First-principles data

Within HSEsol, K4Ge(P2S6)2 in No. 15 is found to have a calculated E_gap of 3.2 eV. Measurements on K4Ge(P2S6)2 (monoclinic) find a band gap of 3.0 eV (single crystal).